vdW-DF3-opt2 run on Si4Ti3W in Pmm2 finished: density of states within about 0.2 eV of the Fermi energy = 0.510 states/eV per atom